Computed values

crystal & symmetry & system & method & E$_{surf}$ [J/m2] \\
\hline
(10$\bar{2}$) BiScSe$_3$ surface & P2$_1$/m & Se-terminated, with Se and Sc beneath & r2SCAN+rVV10 & 0.45 \\
Ta2O5 & Pbam & (021) surface, ending in O over TaO & r2SCAN meta-GGA & 0.61 \\
(100) CaLa$_2$Se$_4$ surface & I$\bar{4}$2d & terminated by half a layer of Ca, with 2 Se beneath & r2SCAN+rVV10 & 0.81 \\
PdSO4 & C2/c & (110) surface, ending in half a plane of Pd over 2 O & r2SCAN meta-GGA & 0.40 \\
AgIn3As2S2 & P-4m2 & (001) surface, ending in half a plane of Ag over S & r2SCAN+rVV10 & 0.37 \\
(121) orthorhombic GdScO$_3$ surface & - & O-terminated, with 2 O, O and O beneath & r2SCAN meta-GGA & 1.36 \\
(0001) BaAg$_2$ surface & P6/mmm & terminated by half a layer of Ba, with 2 Ag beneath & r2SCAN meta-GGA & 0.70 \\
(100) HoZn$_3$ surface & Pnma & Zn-terminated, with Zn beneath & r2SCAN meta-GGA & 1.46 \\